Pb2ZrTiO6 in R3m, interstitial Fe, in the growth that favours it most, with chemical potentials relative to the elements of -0.53 eV for Fe
functional: r2SCAN with HSE06 band edges
remark: a lower state may be missing; the defect may not keep this charge in a larger cell; not checked against measurements
defect formation energy at the valence band maximum (q = +6): -5.92 eV

Aurivillius-phase strontium bismuth tantalum oxide in Cmc2₁, no. 36, interstitial Co atom (Coᵢ), Δμi = 0 for all elements, relative to the elemental phases
functional: HSE06 hybrid DFT
remark: a lower state may be missing; an unsure finite-size correction; a hybrid suits this metal reservoir poorly; not checked against measurements
defect formation energy at the valence band maximum (q = +5): -7.29 eV

monoclinic ordered Ga₀.₁₂₅Al₀.₈₇₅N in Cm, no. 8, interstitial K atom (Kᵢ), chemically ordered alloy, growth conditions giving the lowest formation energy, Δμ(K) = -0.18 eV with respect to elemental K
functional: r2SCAN with HSE06 band edges
remark: a lower state may be missing; not checked against measurements
defect formation energy at the valence band maximum (q = +1): 5.71 eV
formation energy with the Fermi level at midgap: 8.33 eV

monoclinic YAl₃N₄ in Cm, no. 8, Re on the Y site (Re_Y), atomically ordered alloy, each species in equilibrium with its pure elemental phase
functional: HSE06 hybrid DFT
remark: a hybrid suits this metal reservoir poorly; not checked against measurements
defect formation energy at the valence band maximum (q = 0): 4.53 eV
defect formation energy at the valence band maximum (q = -2): 11.46 eV

bixbyite lanthanum sesquioxide, interstitial Pd atom (Pdᵢ), Δμi = 0 for all elements, relative to the elemental phases
functional: HSE06 hybrid DFT
remark: a lower state may be missing; the guest may have taken a host atom's site; a hybrid suits this metal reservoir poorly; not checked against measurements
defect formation energy at the valence band maximum (q = -2): 10.47 eV

cubic calcium difluoride in Fm3̄m, no. 225, interstitial Au atom (Auᵢ), Δμi = 0 for all elements, relative to the elemental phases
functional: HSE06 hybrid DFT
remark: a lower state may be missing; the guest may have taken a host atom's site; not checked against measurements
defect formation energy at the valence band maximum (q = +3): -3.46 eV
defect formation energy at the valence band maximum (q = +2): -1.57 eV
defect formation energy at the valence band maximum (q = -1): 12.48 eV

monoclinic ordered In₀.₁₂₅Al₀.₈₇₅N in Cm, no. 8, Pt on the Al site (Pt_Al), ordered alloy, 2a site coordinated by 4 N at an average distance of 1.91 Å, Δμ_Pt = -1.88 eV and Δμ_Al = -3.06 eV relative to the elemental phases
functional: r2SCAN with HSE06 band edges
remark: the defect may not keep this charge in a larger cell; an unsure finite-size correction; not checked against measurements
defect formation energy at the valence band maximum (q = +3): 4.13 eV

zircon-type hafnium(IV) silicate, interstitial Ni atom (Niᵢ), Δμi = 0 for all elements, relative to the elemental phases
functional: HSE06 hybrid DFT
remark: a lower state may be missing; a hybrid suits this metal reservoir poorly; not checked against measurements
defect formation energy at the valence band maximum (q = -2): 16.44 eV
defect formation energy at the valence band maximum (q = -4): 30.13 eV

rhombohedral Bi2Se3 in R-3m, Sr on Bi's site, in the growth that favours it most, with chemical potentials relative to the elements of -4.82 eV for Sr and -1.09 eV for Bi
functional: r2SCAN+rVV10 with HSE06 band edges + a hydrogenic model with r2SCAN's band mass
remark: not checked against measurements
defect formation energy at the valence band maximum (q = 0): 0.92 eV

zinc-blende CdTe in F-43m, I on Te's site, in the growth that favours it most, with chemical potentials relative to the elements of -1.06 eV for I and -1.03 eV for Te
functional: r2SCAN+rVV10 with HSE06 band edges + a hydrogenic model with r2SCAN's band mass
remark: not checked against measurements
defect formation energy at the valence band maximum (q = 0): 0.80 eV

antimonselite (diantimony triselenide), Ag on the Sb site (Ag_Sb), at the 4c position, 6 × Se at ⟨d⟩ = 2.95 Å, under the growth limit most favourable to the dopant (Δμ_Ag = -0.16 eV, Δμ_Sb = -0.65 eV, zero = pure element)
functional: r2SCAN+rVV10 with HSE06 band edges
remark: a lower state may be missing; not checked against measurements
defect formation energy at the valence band maximum (q = 0): 0.94 eV
defect formation energy at the valence band maximum (q = -1): 1.18 eV
defect formation energy at the valence band maximum (q = -2): 1.65 eV
formation energy with the Fermi level at midgap: 0.23 eV

zircon (ZrSiO₄), interstitial Cl atom (Clᵢ), best-case growth conditions for incorporation, μ_Cl = -1.2 eV with the elemental standard state as zero
functional: r2SCAN with HSE06 band edges
remark: a lower state may be missing; not checked against measurements
defect formation energy at the valence band maximum (q = +2): 3.24 eV
defect formation energy at the valence band maximum (q = +1): 4.61 eV
defect formation energy at the valence band maximum (q = 0): 7.19 eV
defect formation energy at the valence band maximum (q = -1): 9.76 eV
defect formation energy at the valence band maximum (q = -2): 15.65 eV
formation energy with the Fermi level at midgap: 6.54 eV

galena (lead monosulfide) in Fm3̄m, no. 225, In on the Pb site (In_Pb), dopant-favourable growth limit, (Δμ_In, Δμ_Pb) = (-0.08, 0) eV with respect to the elements
functional: r2SCAN+rVV10 with HSE06 band edges
remark: not checked against measurements
defect formation energy at the valence band maximum (q = +1): -0.23 eV
defect formation energy at the valence band maximum (q = -1): 1.23 eV
formation energy with the Fermi level at midgap: 0.17 eV

FeSi-type ruthenium monosilicide, interstitial Au atom (Auᵢ), best-case growth conditions for incorporation, μ_Au = 0 eV with the elemental standard state as zero
functional: r2SCAN with HSE06 band edges
remark: an unsure finite-size correction; a lower state may be missing; the defect may not keep this charge in a larger cell; not checked against measurements
defect formation energy at the valence band maximum (q = +2): 6.47 eV

cubic scandium sesquioxide in Ia3̄, no. 206, Br on the O site (Br_O), dopant-favourable growth limit, (Δμ_Br, Δμ_O) = (-2.74, -6.43) eV with respect to the elements
functional: r2SCAN with HSE06 band edges
remark: an unsure finite-size correction; not checked against measurements
defect formation energy at the valence band maximum (q = +5): -2.99 eV
defect formation energy at the valence band maximum (q = +4): -2.63 eV

orthorhombic ordered Mg₀.₅Zn₀.₅O in Pmc2₁, no. 26, Re on the Mg site (Re_Mg), ordered alloy, under the most favorable growth conditions for the defect, Δμ_Re = 0 eV and Δμ_Mg = -3.48 eV relative to the elemental phases
functional: r2SCAN with HSE06 band edges
remark: the host itself is unstable; the chemical potentials are unsure; not checked against measurements
defect formation energy at the valence band maximum (q = +2): -2.18 eV
defect formation energy at the valence band maximum (q = +1): 0.81 eV
defect formation energy at the valence band maximum (q = 0): 3.93 eV
defect formation energy at the valence band maximum (q = -1): 7.93 eV

1T-hafnium(IV) sulfide in P3̄m1, no. 164, Pd on the Hf site (Pd_Hf), Δμi = 0 for all elements, relative to the elemental phases
functional: HSE06 hybrid DFT
remark: a lower state may be missing; a hybrid suits this metal reservoir poorly; not checked against measurements
defect formation energy at the valence band maximum (q = -1): 6.42 eV
defect formation energy at the valence band maximum (q = -2): 7.96 eV

cubic ordered Ga₀.₈₇₅Al₀.₁₂₅As in F4̄3m, no. 216, Ag on the Ga site (Ag_Ga), ordered alloy, 24g site, 4 As nearest neighbours at a mean 2.46 Å, under the growth conditions most favourable to the defect, Δμ_Ag = 0 eV, Δμ_Ga = -0.9 eV
functional: r2SCAN with HSE06 band edges
remark: not checked against measurements
defect formation energy at the valence band maximum (q = 0): 2.02 eV
defect formation energy at the valence band maximum (q = -1): 2.26 eV
defect formation energy at the valence band maximum (q = -2): 2.92 eV
formation energy with the Fermi level at midgap: 1.44 eV

Si2CN4 in Aea2, Pt on Si's site, with chemical potentials relative to the elements of 0 eV for Pt and -2.98 eV for Si
functional: r2SCAN with HSE06 band edges
remark: the host itself is unstable; the chemical potentials are unsure; not checked against measurements
defect formation energy at the valence band maximum (q = +1): 4.01 eV
defect formation energy at the valence band maximum (q = 0): 4.95 eV
defect formation energy at the valence band maximum (q = -1): 7.27 eV
defect formation energy at the valence band maximum (q = -2): 10.83 eV
formation energy with the Fermi level at midgap: 4.38 eV

β-yttrium(III) fluoride, C on the Y site (C_Y), Δμi = 0 for all elements, relative to the elemental phases
functional: HSE06 hybrid DFT
remark: a hybrid suits this metal reservoir poorly; not checked against measurements
defect formation energy at the valence band maximum (q = -4): 42.07 eV

cubic ordered In₀.₂₅Al₀.₇₅P in P4̄3m, no. 215, Ba on the In site (Ba_In), ordered alloy, under the most favorable growth conditions for the defect, Δμ_Ba = -2.41 eV and Δμ_In = -0.45 eV relative to the elemental phases
functional: r2SCAN with HSE06 band edges
remark: not converged with the cell's size; not checked against measurements
defect formation energy at the valence band maximum (q = +1): 3.15 eV
defect formation energy at the valence band maximum (q = 0): 3.81 eV
defect formation energy at the valence band maximum (q = -1): 4.93 eV
formation energy with the Fermi level at midgap: 3.73 eV

InAl3As4 in P-43m, Rh on In's site, an ordered alloy, in the growth that favours it most, with chemical potentials relative to the elements of -1.3 eV for Rh and -0.56 eV for In
functional: r2SCAN with HSE06 band edges
remark: the defect may not keep this charge in a larger cell; an unsure finite-size correction; not checked against measurements
defect formation energy at the valence band maximum (q = -3): 8.64 eV

YAG (yttrium aluminium garnet), Ce on the Y site (Ce_Y), Δμ_Ce = 0 eV, Δμ_Y = 0 eV, relative to the elemental phases
functional: r2SCAN with HSE06 band edges
remark: not checked against measurements
defect formation energy at the valence band maximum (q = +1): -2.54 eV
defect formation energy at the valence band maximum (q = 0): 0.92 eV
defect formation energy at the valence band maximum (q = -1): 7.01 eV
formation energy with the Fermi level at midgap: 0.59 eV

3R-moly disulfide, Bi on the S site (Bi_S), site 3a, first shell 3 × Mo at 2.40 Å on average, in the dopant's best-case growth limit, with Bi at 0 eV and S at -1.49 eV versus their elemental reference phases
functional: r2SCAN+rVV10 with HSE06 band edges
remark: not converged with the cell's size; not checked against measurements
defect formation energy at the valence band maximum (q = +1): 1.38 eV
defect formation energy at the valence band maximum (q = 0): 1.24 eV
defect formation energy at the valence band maximum (q = -1): 1.46 eV
formation energy with the Fermi level at midgap: 0.74 eV